[PBEsol on r²SCAN+rVV10 geometries] unsupported (001) nanosheet comprising 5 cationic layers of antipolar Pbca-HfO2, indices defined for lattice constants 10.0, 5.2, 5.0 Å, nothing adsorbed (remark: not checked against measurements; it may have no barrier to the lower form; only metastable): surface energy γ (mean of both faces) = 1.77 J/m², ΔE_tot w.r.t. the bulk P21/c phase = 618.5 meV per cation, absolute electrostatic potential energy difference between the vacuum regions on either side of the slab = 0.00 eV
[PBEsol on r²SCAN+rVV10 geometries] isolated slab with 4 metal-atom layers built from bulk non-polar Pbcn Hf0.5Zr0.5O2 in the (110) orientation, 2 H2O adsorbed on each side of the slab per 39 Å² cell, Hf and Zr on alternating planes, indexed to a 5.0 × 5.7 × 5.2 Å bulk cell (remark: the same calculation in r2SCAN+rVV10 missed its lab check): surface energy γ (mean of both faces, relative to the crystal and free H2O at 0 K) = -0.06 J/m², binding energy per adsorbed H2O relative to the pristine film (negative for favorable binding) = -1.795 eV